First-principles data

Crystal & Space group & System & Method & Remark & Isotropic ⁹¹Zr hyperfine coupling a [MHz] \\
\hline
m-ZrO$_2$ & - & Ta–Y defect pair (Ta$_\text{Zr}$–Y$_\text{Zr}$), charge -1, spin 1/2, about C1 symmetry, nucleus: Zr with 7 O at 2.01 to 2.31 Å, 3.93 Å from the atom with the most spin & PBEsol on HSE06 geometries & hardly checked against measurements for such a metal; the isotropic part is numerically unsure by about 3 MHz; the isotropic part lacks core polarization & 5.83 \\
ZrHfO$_4$ & #7 & La–Ti defect pair (La$_\text{Zr}$–Ti$_\text{Hf}$), polar orthorhombic phase, Hf and Zr in alternate (001) planes, charge -2, spin 1/2, about C1 symmetry, nucleus: Zr with 7 O at 2.05 to 2.26 Å, 3.47 Å from the atom with the most spin & r2SCAN on HSE06 geometries & hardly checked against measurements for such a metal; the isotropic part is numerically unsure by about 3 MHz; the isotropic part lacks core polarization; in a test radical the isotropic part was over 25% off the all-electron value & -2.05 \\